Calculated properties

Sr2I3Br [C2/m] by r2SCAN+SOC => valence-band spin splitting 0.00 meV, VB spin-splitting coefficient α 0.00 eV Å, spin-orbit-induced spin splitting in the conduction band 0.00 meV, spin-splitting parameter α of the conduction band 0.00 eV Å
Fr2ZnFe(CN)6 [Fm-3m] by r2SCAN => (V_xx − V_yy)/V_zz at the N site 0.00, magnitude of C_Q(N) 2.73 MHz, frequency of the uppermost N NQR line 2.05 MHz
MgAu6Zn2 [P-3m1] by r2SCAN => absorption cross section per unit volume of a small sphere in water from 400 to 700 nm 23 μm²/μm³, absorption cross section per unit volume of a small sphere in water from 700 to 1350 nm 1.3 μm²/μm³
Sn₄Sb₂AsSe [Fmm2] by r2SCAN+rVV10 => lightness (L*) 86, CIE a* -1, CIE 1976 b* coordinate -1, CIE 1976 a,b chroma 2
Rb₂PrGdO₄ [P3̄m1] by r2SCAN => ΔE to next VB (same spin) 0.01 eV
Sr3Pt4Si4 [Immm] by r2SCAN => elastic stiffness C11 178 GPa, elastic stiffness C12 59.8 GPa, elastic stiffness C13 91.8 GPa, elastic stiffness C22 126 GPa, elastic stiffness C23 74.4 GPa, elastic stiffness C33 187 GPa
PtSi [P4/nmm] by r2SCAN => reflectance at 450 nm 43 %, reflectance at 550 nm 46 %, reflectance at 633 nm 47 %, reflectance at 650 nm 47 %
Zr5Mn4Cu [P4/mmm] by r2SCAN => average Bader charge of Zr 0.89 e, average Bader charge of Mn -0.81 e, average Bader charge of Cu -1.22 e
NiAs-type MnSe by r2SCAN+SOC => magnetic anisotropy energy density -0.91 MJ/m³, magnetic anisotropy energy (MAE) -0.22 meV per magnetic atom
Ir₃ZnGa₂ [P4/mmm], 193Ir Mössbauer spectroscopy by r2SCAN => ⟨δ⟩ relative to Ir metal -1.23 mm/s
AlAsSe₃ [C2/m] by r2SCAN+rVV10 => elastic stiffness C11 27.5 GPa, elastic stiffness C12 6.1 GPa, elastic stiffness C13 15.9 GPa, elastic stiffness C22 143 GPa, elastic stiffness C23 5.7 GPa, elastic stiffness C33 23.6 GPa
Sc₂MgAl [P4/mmm] by r2SCAN => Sc 3d projected DOS at the Fermi level (states/eV per Sc atom) 1.06, Al 3p projected DOS at the Fermi level (states/eV per Al atom) 0.21